First-principles data

Q: What does r2SCAN meta-GGA give for ZrTi2Ni2Pd2As4 (space group Pm)?
A: The Zr 4d electron count per atom (filled states) is 3.0, the zirconium 4d band centre (filled states only, Fermi level at zero) is -3.12 eV, the Ti 3d electron count per atom (filled states) is 3.0, the titanium 3d band centre (filled states only, Fermi level at zero) is -2.33 eV, the Ni 3d electron count per atom (filled states) is 8.9 and the nickel 3d band centre (filled states only, Fermi level at zero) is -2.22 eV.

Q: What does r2SCAN meta-GGA give for Ca2Cu2Si (space group C2/c, #15)?
A: The Cu 3d electron count per atom (filled states) is 9.8, the copper 3d band centre (filled states only, Fermi level at zero) is -3.43 eV, the Si 3p electron count per atom (filled states) is 4.1 and the silicon 3p band centre (filled states only, Fermi level at zero) is -2.73 eV.